(0001)-oriented β-Si₃N₄ with surface concentrations of 6.0 × 10¹⁴ NH₂/cm² and 6.0 × 10¹⁴ NH/cm², N atom (in Cl2H3N2Si; bonded to H, N and Si) of the adsorbed product of the step N-SiCl3* + N2H4 → N-SiCl2(NHNH2)* + HCl (earlier: SiCl4 binds at N-H and loses Cl as HCl), coverage = 0.67/nm2 / r2SCAN on r2SCAN+rVV10 geometries (remark: the product may have lower forms) / Bader charge of N (ground state) -1.20 e / Bader charge of N (with the core hole, counting its charge) -1.07 e / adsorbate's gain of Bader electrons with the core hole (which overstates the charge transfer) 0.13
bare AlN(101̄0) surface, surface N atom (bonded to 3 Al, and to Si of the adsorbate; 0.2 Å above the adsorbate-free surface's top heavy atom) beside reacted SiMe3(NHSiMe3) (split into C5H16NSi2 (on Al and N) and CH3 (on Al)), coverage = 0.59/nm2 / r2SCAN on r2SCAN+rVV10 geometries (remark: other products may be lower) / Bader charge of N (ground state) -2.38 e / Bader charge of N (with the core hole, counting its charge) -1.77 e